formula	space group	system	method	remark	computed energy gap between occupied and unoccupied states [eV]
HfTi2Zn3	P4/mmm	-	HSE06	-	0.000
Zn2Cr3GaSe8	R-3m	neutral Ga-on-Cr antisite, 28-atom cell	PBEsol	not the ground state	0.000
Al3AsSb2	P63mc	neutral Sb interstitial, 48-atom cell	PBEsol	-	0.000
Ca2Al2O5	Ima2	Cu substituting for Ca, 1 in 8	r2SCAN	-	1.330
VB2F8	C2/m	neutral vacancy on the B sublattice (v_B), 33-atom supercell	Hartree-Fock	-	11.75
K2NaCrH6	Fm-3m	neutral Cr self-interstitial (Cr_i), 30-atom supercell	WC	doubtful: the moment doesn't fit the electron count, so bands are partly filled on this k-mesh	0.000
In2AlPSb2	P3m1	neutral vacancy on the In sublattice (V_In) (site 2 of 4), 48-atom supercell	r2SCAN	-	0.000
MnZn2O3	Cc	substitutional F on the O site (F_O) (site 1 of 3), 1 of 18 replaced	WC	-	0.000